ωB97X-D3(BJ) gives gaseous Te(NMe2)2⁺ (doublet, cation of: bis(dimethylamido)tellurium) a minimum center–ligand bond length r(Te–N) of 1.919 angstrom, a longest Te–N distance from the central atom to a ligand of 1.984 angstrom and a N-Te-N bond angle of 101 degrees.